| formula | case | functional | remark | result |
|---|---|---|---|---|
| CH₂CH* + O* → C₂H₂* + OH* step on the (111) surface of Mo | - | harmonic transition-state theory on r2SCAN+rVV10//rev-vdW-DF2 | the same calculation in rev-vdW-DF2 missed its lab check on barriers | log10 of the forward rate constant in s⁻¹ (200 °C, per site at unit coverages) 2.7; log10 of the forward rate constant in s⁻¹ (300 °C, per site at unit coverages) 4.5; log10 of the forward rate constant in s⁻¹ (400 °C, per site at unit coverages) 5.8; log10 of the backward rate constant in s⁻¹ (300 °C, per site at unit coverages) 1.5 |
| the reaction SiH3Cl* → SiH3* + Cl* on Ni-terminated δ-Ni2Si(100) (axes b < a < c) | - | harmonic transition-state theory on optB88-vdW//rev-vdW-DF2 | the same calculation in rev-vdW-DF2 missed its lab check on barriers; the barrier may be too low, as DFT didn't follow the whole path; it probably has a faster way to split | log10 of the forward rate constant in s⁻¹ (200 °C) 6.1; log10 of the forward rate constant in s⁻¹ (300 °C) 7.3; log10 of the forward rate constant in s⁻¹ (400 °C) 8.1; log10 of the backward rate constant in s⁻¹ (300 °C, per site at unit coverages) 3.5; log10 of the reaction probability per collision from the gas (300 °C) 0.0 |
| elementary step CHCHCHCHCC* + * → CCHCHCHCC* + H* on tetragonal WSi₂(112) with Si termination | - | harmonic transition-state theory on r2SCAN+rVV10//rev-vdW-DF2 | the same calculation in rev-vdW-DF2 missed its lab check on barriers; the surface itself rearranges | log10 of the forward rate constant in s⁻¹ (200 °C) 1.4; log10 of the forward rate constant in s⁻¹ (300 °C) 3.5; log10 of the forward rate constant in s⁻¹ (400 °C) 4.9; log10 of the backward rate constant in s⁻¹ (300 °C, per site at unit coverages) 0.8 |
| the reaction Rh(EtCp)(chd)* → Rh(chd)* + (EtCp)* on Rh(211) | chd: 1,3-cyclohexadiene | harmonic transition-state theory on r2SCAN+rVV10//rev-vdW-DF2 | the same calculation in rev-vdW-DF2 missed its lab check on barriers; DFT didn't follow the whole path; the saddle is mainly another motion than the bond's breaking; the slab's lower magnetic state isn't used | log10 of the forward rate constant in s⁻¹ (200 °C) 11.5; log10 of the forward rate constant in s⁻¹ (300 °C) 11.8; log10 of the forward rate constant in s⁻¹ (400 °C) 12.0; log10 of the backward rate constant in s⁻¹ (300 °C, per site at unit coverages) -2.6; log10 of the reaction probability per collision from the gas (300 °C) 0.0 |
| reaction SiN(C(CH3)(NCH(CH3)2))(CH(CH3)2)* → iPr-amd* + Si* on Si-terminated NiSi2(111) | iPr-amd: N,N'-diisopropylacetamidinate | harmonic transition-state theory on optB88-vdW//rev-vdW-DF2 | the same calculation in rev-vdW-DF2 missed its lab check on barriers | log10 of the forward rate constant in s⁻¹ (200 °C) 5.3; log10 of the forward rate constant in s⁻¹ (300 °C) 6.8; log10 of the forward rate constant in s⁻¹ (400 °C) 7.8; log10 of the backward rate constant in s⁻¹ (300 °C, per site at unit coverages) 3.0 |
| cleavage of oxygen from surface-bound HCHO, with CH₂ and O both staying adsorbed, on Mo₃Si(110) terminated by silicon | - | harmonic transition-state theory on RPBE//rev-vdW-DF2 | - | log10 of the forward rate constant in s⁻¹ (200 °C) 5.5; log10 of the forward rate constant in s⁻¹ (300 °C) 6.8; log10 of the forward rate constant in s⁻¹ (400 °C) 7.7; log10 of the backward rate constant in s⁻¹ (300 °C, per site at unit coverages) 0.6; log10 of the reaction probability per collision from the gas (300 °C) -5.1 |
| CHCHCH(ads) → CHCHC(ads) + H(ads) on TiN(100) with mixed N/Ti termination | - | harmonic transition-state theory on rev-vdW-DF2 | this method missed its lab check on barriers | log10 of the forward rate constant in s⁻¹ (200 °C) 1.1; log10 of the forward rate constant in s⁻¹ (300 °C) 3.1; log10 of the forward rate constant in s⁻¹ (400 °C) 4.4; log10 of the backward rate constant in s⁻¹ (300 °C, per site at unit coverages) 8.5 |
| reaction Ru(acac)2(CO)2* → Ru(acac)2(CO)* + CO* on Ru(0001) precovered with 1.3 acac per nm² | 1.59 nm² cell, acac: acetylacetonate | harmonic transition-state theory on r2SCAN+rVV10//rev-vdW-DF2 | the same calculation in rev-vdW-DF2 missed its lab check on clean surfaces' barriers; may be too fast, as any rise to the separated fragments isn't counted | log10 of the forward rate constant in s⁻¹ (200 °C) 8.2; log10 of the forward rate constant in s⁻¹ (300 °C) 9.0; log10 of the forward rate constant in s⁻¹ (400 °C) 9.6 |